DFT results

At the LAK with a full core hole on r²SCAN geometries level, an O atom (neighbours Ga at 1.93 Å (which has 5 O), Zn at 2.04 Å (4 O), Zn at 2.08 Å (5 O), In at 2.21 Å (6 O)) in amorphous In-Ga-Zn oxide (In:Ga:Zn = 5:1:3) (defect-free, quenched sample 3, 1 eV broadening, energy scale calibrated to ZnO's measured peak) (remark: not checked against measurements; a learned potential made the glass) shows an O K-edge absorption cross section at the 1st of 4 peaks of 1.12 Mb, a X-ray absorption cross-section σ at the 2nd of 4 O K-edge peaks of 0.59 Mb, an O K-edge NEXAFS cross section at the 3rd of 4 maxima of 0.77 Mb and an oxygen K-edge X-ray absorption cross section at peak 4 of 4 of 0.42 Mb. At the LAK with a full core hole on r²SCAN geometries level, an O atom (neighbours Ga at 1.90 Å (which has 4 O), Zn at 1.99 Å (4 O), Zn at 2.02 Å (4 O), Zn at 2.10 Å (5 O)) in amorphous In-Ga-Zn-O (In:Ga:Zn = 1:3:6) (non-defective cell, melt-quench realization 4, spectrum broadened by 1 eV, photon energies calibrated using the experimental ZnO peak) (remark: not checked against measurements; a learned potential made the glass) shows an O K-edge absorption cross section at the 1st of 3 peaks of 1.02 Mb, a X-ray absorption cross-section σ at the 2nd of 3 O K-edge peaks of 0.91 Mb and an O K-edge NEXAFS cross section at the 3rd of 3 maxima of 0.45 Mb. According to r²SCAN with a full core hole, an O atom (neighbours Zn at 1.94 Å (which has 4 O), Zn at 2.04 Å (4 O), In at 2.16 Å (5 O), In at 2.17 Å (6 O); 3.98 Å from the defect) at an O vacancy (charge 0; the missing O was bonded to 1 In, 1 Ga and 1 Zn; nearest metals Zn at 1.6 Å, Ga at 1.9 Å, In at 1.9 Å, Ga at 2.6 Å and Ga at 3.0 Å) in InGaZnO₄ (amorphous) (broadening = 1 eV, energy calibrated to expt. ZnO peak) (remark: not checked against measurements; a learned potential made the glass) has an O K-edge absorption cross section at the 1st of 3 peaks of 1.01 Mb, a X-ray absorption cross-section σ at the 2nd of 3 O K-edge peaks of 0.80 Mb and an O K-edge NEXAFS cross section at the 3rd of 3 maxima of 0.55 Mb. At the LAK with a full core hole on r²SCAN geometries level, an O atom (neighbours Ga at 1.82 Å (which has 4 O), Zn at 1.94 Å (4 O), Zn at 2.08 Å (5 O)) in amorphous In-Ga-Zn oxide (In:Ga:Zn = 1:1:4) (defect-free, quenched sample 1, 1 eV broadening, energy scale calibrated to ZnO's measured peak) (remark: not checked against measurements; a learned potential made the glass) shows an O K-edge absorption cross section at the 1st of 2 peaks of 1.24 Mb and a X-ray absorption cross-section σ at the 2nd of 2 O K-edge peaks of 0.45 Mb. At the r²SCAN with half a core hole level, an O atom (neighbours Zn at 1.93 Å (which has 4 O), Zn at 1.94 Å (4 O), Zn at 1.97 Å (4 O), Zn at 1.97 Å (4 O); 2.82 Å from the defect) at an O vacancy (charge 0; the missing O was bonded to 1 In and 3 Zn; nearest metals Zn at 1.7 Å, In at 1.9 Å, Zn at 2.1 Å, Zn at 2.4 Å and Zn at 3.2 Å) in amorphous ternary oxide containing indium and zinc in a mole ratio of 1 to 3 (broadening = 1 eV, energy calibrated to expt. ZnO peak) (remark: not checked against measurements; a learned potential made the glass; it may ionize in a larger cell) shows an O K-edge absorption cross section at the 1st of 3 peaks of 1.13 Mb, a X-ray absorption cross-section σ at the 2nd of 3 O K-edge peaks of 1.17 Mb and an O K-edge NEXAFS cross section at the 3rd of 3 maxima of 0.62 Mb. At the r²SCAN with half a core hole level, an O atom (neighbours In at 2.16 Å (which has 6 O), In at 2.19 Å (5 O), In at 2.21 Å (5 O), In at 2.41 Å (6 O); 1.77 Å from the defect) at an O vacancy (charge +2; the missing O was bonded to 3 In; nearest metals In at 1.7 Å, In at 2.3 Å, In at 2.4 Å, In at 3.1 Å and In at 3.3 Å) in amorphous In-Ga-Zn oxide (In:Ga:Zn = 10:1:1) (1 eV broadening, energy scale calibrated to ZnO's measured peak) (remark: not checked against measurements; a learned potential made the glass; includes a lasting rearrangement of the glass) shows an O K-edge absorption cross section at the 1st of 3 peaks of 1.31 Mb, a X-ray absorption cross-section σ at the 2nd of 3 O K-edge peaks of 0.81 Mb and an O K-edge NEXAFS cross section at the 3rd of 3 maxima of 0.80 Mb. At the r²SCAN with half a core hole level, an O atom (neighbours Ga at 1.83 Å (which has 4 O), Ga at 1.87 Å (5 O), Ga at 1.96 Å (5 O)) in amorphous In-Ga-Zn-O (In:Ga:Zn = 1:3:2) (non-defective cell, melt-quench realization 1, spectrum broadened by 1 eV, photon energies calibrated using the experimental ZnO peak) (remark: not checked against measurements; a learned potential made the glass) shows an O K-edge absorption cross section at the 1st of 3 peaks of 1.16 Mb, a X-ray absorption cross-section σ at the 2nd of 3 O K-edge peaks of 0.97 Mb and an O K-edge NEXAFS cross section at the 3rd of 3 maxima of 0.94 Mb. According to LAK with a full core hole on r²SCAN geometries, an O atom (neighbours Ga at 1.85 Å (which has 4 O), Zn at 1.95 Å (4 O), In at 2.24 Å (6 O), In at 2.30 Å (5 O)) in amorphous In-Ga-Zn oxide (In:Ga:Zn = 3:1:1) (defect-free, quenched sample 4, 1 eV broadening, energy scale calibrated to ZnO's measured peak) (remark: not checked against measurements; a learned potential made the glass) has an O K-edge absorption cross section at the 1st of 4 peaks of 1.16 Mb, a X-ray absorption cross-section σ at the 2nd of 4 O K-edge peaks of 0.67 Mb, an O K-edge NEXAFS cross section at the 3rd of 4 maxima of 0.71 Mb and an oxygen K-edge X-ray absorption cross section at peak 4 of 4 of 0.39 Mb. According to LAK with a full core hole on r²SCAN geometries, an O atom (neighbours In at 2.11 Å (which has 5 O), In at 2.13 Å (6 O), In at 2.22 Å (5 O)) in amorphous ternary oxide containing indium and zinc in a mole ratio of 1 to 1 (non-defective cell, melt-quench realization 4, spectrum broadened by 1 eV, photon energies calibrated using the experimental ZnO peak) (remark: not checked against measurements; a learned potential made the glass) has an O K-edge absorption cross section at the 1st of 4 peaks of 1.05 Mb, a X-ray absorption cross-section σ at the 2nd of 4 O K-edge peaks of 0.73 Mb, an O K-edge NEXAFS cross section at the 3rd of 4 maxima of 0.56 Mb and an oxygen K-edge X-ray absorption cross section at peak 4 of 4 of 0.36 Mb. At the r²SCAN with a full core hole level, an O atom (neighbours In at 2.15 Å (which has 5 O), In at 2.16 Å (5 O), In at 2.30 Å (6 O), In at 2.33 Å (6 O); 1.95 Å from the defect) at an O vacancy (charge +2; the missing O was bonded to 4 In; nearest metals In at 2.0 Å, In at 2.2 Å, In at 2.3 Å, In at 3.0 Å and Ga at 3.2 Å) in amorphous In-Ga oxide (In:Ga = 3:1) (1 eV broadening, energy scale calibrated to ZnO's measured peak) (remark: not checked against measurements; a learned potential made the glass) shows an O K-edge absorption cross section at the 1st of 4 peaks of 1.15 Mb, a X-ray absorption cross-section σ at the 2nd of 4 O K-edge peaks of 0.79 Mb, an O K-edge NEXAFS cross section at the 3rd of 4 maxima of 0.37 Mb and an oxygen K-edge X-ray absorption cross section at peak 4 of 4 of 0.42 Mb. According to r²SCAN with half a core hole, an O atom (of a hydroxyl; neighbours Zn at 2.12 Å (which has 4 O), Zn at 2.18 Å (4 O), In at 2.22 Å (5 O); H at 0.972 Å; 0.97 Å from the defect) at interstitial H (charge +1; as a hydroxyl; nearest metals Zn at 2.5 Å, Zn at 2.6 Å, In at 2.7 Å, In at 3.0 Å and Zn at 3.3 Å) in amorphous In-Ga-Zn-O (In:Ga:Zn = 5:1:6) (broadening = 1 eV, energy calibrated to expt. ZnO peak) (remark: not checked against measurements; a learned potential made the glass) has an O K-edge absorption cross section at the 1st of 2 peaks of 1.15 Mb and a X-ray absorption cross-section σ at the 2nd of 2 O K-edge peaks of 1.16 Mb. According to LAK with a full core hole on r²SCAN geometries, an O atom (neighbours Zn at 2.06 Å (which has 4 O), In at 2.14 Å (6 O), In at 2.15 Å (6 O), In at 2.20 Å (5 O)) in amorphous In-Ga-Zn-O (In:Ga:Zn = 4:2:3) (non-defective cell, melt-quench realization 1, spectrum broadened by 1 eV, photon energies calibrated using the experimental ZnO peak) (remark: not checked against measurements; a learned potential made the glass) has an O K-edge absorption cross section at the 1st of 5 peaks of 1.13 Mb, a X-ray absorption cross-section σ at the 2nd of 5 O K-edge peaks of 0.69 Mb, an O K-edge NEXAFS cross section at the 3rd of 5 maxima of 0.73 Mb, an oxygen K-edge X-ray absorption cross section at peak 4 of 5 of 0.47 Mb and an oxygen K-edge X-ray absorption cross section at peak 5 of 5 of 0.46 Mb. At the r²SCAN with a full core hole level, an O atom (neighbours Ga at 1.89 Å (which has 4 O), Ga at 1.89 Å (4 O), Ga at 1.98 Å (5 O)) in amorphous In-Ga-Zn-O (In:Ga:Zn = 1:2:1) (non-defective cell, melt-quench realization 3, spectrum broadened by 1 eV, photon energies calibrated using the experimental ZnO peak) (remark: not checked against measurements; a learned potential made the glass) shows an O K-edge absorption cross section at the 1st of 3 peaks of 1.24 Mb, a X-ray absorption cross-section σ at the 2nd of 3 O K-edge peaks of 1.03 Mb and an O K-edge NEXAFS cross section at the 3rd of 3 maxima of 0.48 Mb. At the LAK with a full core hole on r²SCAN geometries level, an O atom (neighbours Ga at 1.86 Å (which has 4 O), Zn at 1.99 Å (4 O), In at 2.17 Å (4 O), Zn at 2.21 Å (5 O); 3.74 Å from the defect) at an O vacancy (charge 0; the missing O was bonded to 2 In and 2 Zn; nearest metals Zn at 1.7 Å, In at 1.8 Å, In at 2.5 Å, Zn at 2.6 Å and Zn at 3.5 Å) in amorphous In-Ga-Zn-O (In:Ga:Zn = 1:1:2) (broadening = 1 eV, energy calibrated to expt. ZnO peak) (remark: not checked against measurements; a learned potential made the glass) shows a X-ray absorption cross section at the single peak of the oxygen K edge of 1.18 Mb. According to r²SCAN with a full core hole, an O atom (of a hydroxyl; neighbours Zn at 2.02 Å (which has 4 O), In at 2.25 Å (5 O), In at 2.40 Å (5 O); H at 0.992 Å; 0.99 Å from the defect) at interstitial H (charge +1; as a hydroxyl; nearest metals Zn at 2.5 Å, In at 2.6 Å, Ga at 2.6 Å, In at 2.7 Å and In at 3.0 Å) in amorphous In-Ga-Zn-O (In:Ga:Zn = 4:1:1) (broadening = 1 eV, energy calibrated to expt. ZnO peak) (remark: not checked against measurements; a learned potential made the glass) has an O K-edge absorption cross section at the 1st of 2 peaks of 1.01 Mb and a X-ray absorption cross-section σ at the 2nd of 2 O K-edge peaks of 1.37 Mb. At the LAK with a full core hole on r²SCAN geometries level, an O atom (neighbours Ga at 1.84 Å (which has 4 O), Zn at 1.92 Å (4 O), In at 2.17 Å (6 O), In at 2.59 Å (5 O); 2.63 Å from the defect) at an O vacancy (charge 0; the missing O was bonded to 2 In and 1 Ga; nearest metals In at 1.6 Å, In at 1.8 Å, In at 2.7 Å, Ga at 2.8 Å and Ga at 3.4 Å) in amorphous In-Ga-Zn oxide (In:Ga:Zn = 2:1:1) (1 eV broadening, energy scale calibrated to ZnO's measured peak) (remark: not checked against measurements; a learned potential made the glass) shows an O K-edge absorption cross section at the 1st of 3 peaks of 0.94 Mb, a X-ray absorption cross-section σ at the 2nd of 3 O K-edge peaks of 1.01 Mb and an O K-edge NEXAFS cross section at the 3rd of 3 maxima of 0.48 Mb. According to r²SCAN with a full core hole, an O atom (neighbours In at 2.14 Å (which has 5 O), In at 2.14 Å (5 O), In at 2.15 Å (5 O), In at 2.23 Å (5 O)) in In₂O₃ (amorphous) (non-defective cell, melt-quench realization 4, spectrum broadened by 1 eV, photon energies calibrated using the experimental ZnO peak) (remark: not checked against measurements; a learned potential made the glass) has an O K-edge absorption cross section at the 1st of 2 peaks of 1.06 Mb and a X-ray absorption cross-section σ at the 2nd of 2 O K-edge peaks of 0.98 Mb. According to LAK with a full core hole on r²SCAN geometries, an O atom (neighbours Ga at 1.90 Å (which has 5 O), Ga at 2.01 Å (5 O), Ga at 2.07 Å (5 O), In at 2.26 Å (6 O)) in amorphous ternary oxide containing indium and gallium in a mole ratio of 1 to 1 (non-defective cell, melt-quench realization 1, spectrum broadened by 1 eV, photon energies calibrated using the experimental ZnO peak) (remark: not checked against measurements; a learned potential made the glass) has an O K-edge absorption cross section at the 1st of 5 peaks of 1.13 Mb, a X-ray absorption cross-section σ at the 2nd of 5 O K-edge peaks of 0.71 Mb, an O K-edge NEXAFS cross section at the 3rd of 5 maxima of 0.77 Mb, an oxygen K-edge X-ray absorption cross section at peak 4 of 5 of 0.78 Mb and an oxygen K-edge X-ray absorption cross section at peak 5 of 5 of 0.39 Mb. At the r²SCAN with a full core hole level, an O atom (neighbours In at 2.08 Å (which has 5 O), In at 2.10 Å (5 O), In at 2.16 Å (5 O)) in amorphous In-Ga-Zn-O (In:Ga:Zn = 3:1:2) (non-defective cell, melt-quench realization 1, spectrum broadened by 1 eV, photon energies calibrated using the experimental ZnO peak) (remark: not checked against measurements; a learned potential made the glass) shows an O K-edge absorption cross section at the 1st of 2 peaks of 1.08 Mb and a X-ray absorption cross-section σ at the 2nd of 2 O K-edge peaks of 0.75 Mb.